First-principles data

When ordered In0.75Al1.25O3 [Ia-3d, No. 230] is calculated with DFT (r2SCAN), the rms displacement along one axis at 298 K (In) is 0.067 Å, the rms displacement along one axis at 298 K (Al) is 0.060 Å and the rms displacement along one axis at 298 K (O) is 0.073 Å.

We ran DFT (r2SCAN) on LiCl [P63mc] (remark: signs depend on the cell's orientation) and found that its second-harmonic coefficient (d33) is -0.52 pm/V and its second-harmonic coefficient (d31) is 0.12 pm/V.

When GaRhS3 [Pnma, No. 62] (at 300 kelvin) is calculated with DFT (r2SCAN), the lattice thermal conductivity is 22 W/(m K), the isotopically pure lattice thermal conductivity is 23 W/(m K), the lattice thermal conductivity in 100 nm grains is 10 W/(m K), the lattice thermal diffusivity is 13 mm²/s, the isochoric heat capacity is 1.74 MJ/(m³ K) and the heat capacity weighted anharmonic linewidth percent of frequency is 0.51.

We ran r²SCAN+U on ZnCoAl4O8 [F-43m, No. 216] (at 600 kelvin) and found that its frequency below which heat is carried in 100 nm grains (50%) is 128 cm-1 and its frequency below which heat is carried in 100 nm grains (90%) is 410 cm-1.

When LiLa(CO3)2 [C2/c] (at 600 K) is calculated with DFT (r2SCAN), the frequency below which heat is carried in 100 nm grains (50%) is 62 cm-1 and the frequency below which heat is carried in 100 nm grains (90%) is 241 cm-1.

We ran HSE06+SOC on mobile electrons in palmierite (potassium lead sulfate) and found that its Seebeck coefficient at 900 K (doping 1e+18 per cm³) is -793 μV/K, its Seebeck coefficient at 900 K (doping 1e+19 per cm³) is -594 μV/K, its Seebeck coefficient at 900 K (doping 1e+20 per cm³) is -396 μV/K and its Seebeck coefficient at 900 K (doping 1e+21 per cm³) is -193 μV/K.

When BaTb2NiO5 [Immm] is calculated with r²SCAN+U (remark: without LO-TO splitting), the highest zone-center phonon is 765 cm-1.

We ran r²SCAN+rVV10 on Na2Sn(OH)6 (sodium stannate trihydrate) [R-3, No. 148] and found that its volume is 9.2 Å³/atom.